Simulation summary

Compound	Case	Functional	Remark	Result
zircon-type ZrSiO₄	complex of a La dopant on a Zr site and a F dopant on an O site, charge 0, atom: Si with 3 O at 1.59 Å and 1 F at 1.65 Å, 1.7 Å from the defect	DFT-r2SCAN	-	Bader charge of Si (ground state) 3.19 e; change in the Bader charge of Si (from the perfect crystal) 0.00 e
H–Si(100)(2×1) with one Si–H bond per dimer atom	surface Si atom (bonded to H and 2 Si, and to O of the adsorbate; level with the adsorbate-free surface's top heavy atom) beside reacted MoOCl4 (split into Cl4Mo (on H) and O (on Si)), surface concentration Γ = 0.85 nm⁻²	r²SCAN on r²SCAN+rVV10 geometries	other products may be lower	Bader charge of Si (ground state) 1.35 e; Bader charge of Si (with the core hole, counting its charge) 0.47 e